Calculated properties

## Hf2Ti3N5 [C2/m, no. 12], +1% biaxial strain in the (001) plane
r²SCAN results
maximum first-shell bond length around nitrogen: 2.229 Å
lattice strain perpendicular to the (001) planes: -0.634 %

## Y4Sc3InN8 [P2/m, no. 10], +2% uniaxial strain along [001]
PBEsol results
maximum first-shell bond length around nitrogen: 2.417 Å
mean lateral strain ε_lat: -0.385 %

## ScAlN2 [C2/m, no. 12], -0.8% biaxial strain in the (010) plane
PBE results
maximum first-shell bond length around nitrogen: 2.262 Å
lattice strain perpendicular to the (010) planes: 0.342 %

## In3GaN4 [Pm, no. 6], -0.75% biaxial strain in the (001) plane
PBE results
maximum first-shell bond length around nitrogen: 2.227 Å
lattice strain perpendicular to the (001) planes: 0.598 %